Computed values

Calculations on Pt2SSe3 in P-3m1 (P-3m1 order with 12% unlike pairs) with DFT (LDA) (remark: doubtful: it includes the strain energy of another functional's geometry) yield a relative energy taking the P-3m1 atomic ordering with 25% unlike-species pairs as zero of -1.908 meV per atom.
Calculations on the zirconium molybdenum nitride ZrMoN2 in P-3m1 (P-3m1 atomic arrangement with 62% mixed pairs) with optB88-vdW (remark: doubtful: it includes the strain energy of another functional's geometry) yield a relative energy taking the P-3m1 atomic ordering with 25% unlike-species pairs as zero of -45.88 meV per atom.